| formula | space group | system | functional | remark | result |
|---|---|---|---|---|---|
| Y3Ru2In | P4/mmm | - | PET-OMat-S (machine-learned potential) | without LO-TO splitting | maximum zone-center phonon frequency (no LO-TO splitting) 203 cm^-1 |
| tetragonal Th2Pd2In | No. 127 | (100) face, 11.7 Å film | HSE | - | density of states within about 0.2 eV of the Fermi energy 0.687 states/eV per atom |
| orthorhombic Li2CuAgO4 | No. 25 | - | SevenNet-l3i5 (machine-learned potential) | - | volume per atom 11.8 A^3/atom |
| monoclinic Sn2WMo2S10 | No. 8 | - | DFT-LDA | doubtful: the gap is so narrow that the bands may be inverted | hole eff. mass (directional harmonic avg.) 0.367 mₑ |
| orthorhombic zinc oxide (ZnO) | No. 61 | V(Zn)^{0} defect, 32-atom cell | r²SCAN | - | M_tot per cell 1.92 μB; maximum spin magnetic moment on a single atom 0.283 μB |
| Nb3Mo | P4/mmm | neutral Nb vacancy (next to 4 Mo and 4 Nb), 32-atom cell | GGA-PBEsol | - | density of states within about 0.4 eV of the Fermi energy 1.052 states/eV per atom |
| cubic SrPd4Ag | No. 216 | - | PBEsol+DMFT | - | largest local d moment surviving at long times in the paramagnet 0.054 μB; max. d-shell μ_inst 0.586 μB |
| tetragonal Au2In3Sn | No. 115 | V(In)^{0} defect (site 1 of 3), 24-atom cell | r2SCAN+rVV10 | - | density of states within about 0.4 eV of the Fermi energy 0.327 states/eV per atom |
| PdCuSn2 | P-3m1 | (11-20) surface, 4.1 Å film | GGA-PBEsol | doubtful | density of states within about 0.2 eV of the Fermi energy 0.428 states/eV per atom |
| tetragonal Cs2PbCl2At2 | No. 139 | (100) face, 11.3 Å film | r²SCAN | - | calculated direct band gap 2.878 eV |
| Mg4Sc5Ni | P4/mmm | - | GGA-PBEsol | - | lowest q = 0 optical phonon frequency ν_opt (minus sign if imaginary) 60.81 cm^-1 |
| monoclinic ZrTiN | No. 12 | - | r2SCAN-L | doubtful: it includes the strain energy of another functional's geometry | formation energy from the elements -1.32 eV atom⁻¹ |
| cubic UNi2Sn | - | (110) face, 6.8 Å film | DFT-LDA | - | work function 3.59 eV |
| La8Sb2SeS5 | Fmmm | - | vdW-DF2 | - | density of states within about 0.4 eV of the Fermi energy 0.599 states/eV per atom |
| tetragonal NbPd14Ag | No. 123 | - | DFT-LDA | - | density of states within about 0.4 eV of the Fermi energy 1.143 states/eV per atom |
| rhombohedral ScCd3InO6 | No. 160 | Au(Cd) defect (site 2 of 3), 1 in 12 | MACE-MPA-0 (machine-learned potential) | - | energy of substitution 3.19 eV |
| rhombohedral Ge6SnSe8 | No. 148 | two-dimensional crystal, 2 layers | r2SCAN+rVV10 | - | hole eff. mass (directional harmonic avg.) 1.169 mₑ |
| MgCdZn3Te5 | Cm | (010) surface, 4.4 Å film | r²SCAN | - | calculated direct band gap 2.825 eV |
| monoclinic Sb2TeSe2 | No. 12 | - | PET-OMat-S+D3(BJ) (machine-learned potential) | - | transverse elastic wave velocity in the polycrystal 1.693 km/s; Debye characteristic temperature from elastic data 184.5 K |
| RbDyO2 | R-3m | (11-20) surface, 6.9 Å film | GGA-PBEsol | - | surface energy σ 0.87 J/m² |
| orthorhombic Ba2CuF6 | No. 64 | - | optPBE-vdW | - | calculated widest DOS gap near the Fermi level EF 3.522 eV; calculated ε(lowest unoccupied) − ε(highest occupied) 1.013 eV |
| rhombohedral SrAu4CuGa2 | No. 166 | (10-10) face, 6.3 Å film | r²SCAN | - | surface energy σ 0.92 J/m² |
| trigonal SrMgCu2Ga2 | No. 164 | (11-20) face, 6.4 Å film | GGA-PBEsol | - | density of states within about 0.2 eV of the Fermi energy 0.547 states/eV per atom |
| tetragonal Pt5Pd3 | No. 123 | (110) face, 9.8 Å film | HSE | - | density of states within about 0.2 eV of the Fermi energy 0.983 states/eV per atom |
| CrB-type YSi | Cmcm | Ca substituting for Y, 1 in 16 | r²SCAN | - | unit-cell parameter a 4.296 Å; unit-cell edge length b 10.57 Å; lattice parameter c 3.841 Å; average distance from the dopant site to its 7 nearest neighbors 3.045 Å; change in cell volume per atom 0.398 % |
| orthorhombic HfTa2C2 | No. 71 | (010) face, 8.6 Å film | r2SCAN+D3(BJ)+SOC | - | density of states within about 0.2 eV of the Fermi energy 0.345 states/eV per atom |
| Co2ZrSi2 | I4/mmm | Ga substituting for Co, 1 in 10 | HSE | - | energy of substitution 1.62 eV |
| rhombohedral K3LaBr6 | No. 148 | - | GGA-PBEsol | without LO-TO splitting | maximum zone-center phonon frequency (no LO-TO splitting) 162 cm^-1 |
| trigonal RuRh3Co2 | No. 156 | (11-20) face, 7.9 Å film | GGA-PBEsol | - | total magnetic moment per atom 0.62 μ_B/atom |
| trigonal TaWN | No. 157 | S(N) defect (site 2 of 2), 1 in 9 | rMS-RPBEl | - | density of states within about 0.4 eV of the Fermi energy 0.489 states/eV per atom |
| hexagonal Zr6Sn2Ge | No. 189 | - | SevenNet-0 (machine-learned potential) | - | elastic constant C44 21.30 GPa; highest Γ-point phonon frequency of the simulation cell 229.1 cm^-1; Poisson's ratio νH in the Hill approximation 0.409; longitudinal acoustic velocity (polycrystalline average) 4.267 km/s; transverse elastic wave velocity in the polycrystal 1.675 km/s; Debye characteristic temperature from elastic data 200.4 K |
| trigonal YbMgSn | No. 157 | Ga(Sn) defect (next to 3 Mg and 6 Yb), 1 in 9 | GGA-PBEsol | - | energy of substitution 0.52 eV |